adsorbate-free Ti(0001), Si atom (in C4H10NSi; bonded to N and 2 C, and to 2 Ti of the surface) of reacted SiMe2(NMe2)2 (split into C4H10NSi (on Ti), 2 × H (on Ti) and C2H6N (on Ti)), adsorbed at a surface density of 0.84 × 10¹⁴ per cm² | r²SCAN+rVV10 (remark: other products may be lower) | internuclear distance of the silicon-nitrogen bond 1.73 angstrom | shortest Si–C bond 1.91 angstrom | longest Si–C bond length 1.96 angstrom | shortest Si–Ti bond length to the surface 2.56 angstrom | maximum bond length r_max(Si–Ti_surf) 2.58 angstrom | height above the topmost non-hydrogen atom of the adsorbate-free surface 2.0 angstrom
wurtzite AlN, Al-site Si paired with a missing Al atom, charge state 0, C1 symmetry | r2SCAN | minimum Si-N bond distance at the defect site 1.687 angstrom | total spin moment m_spin 2 Bohr magnetons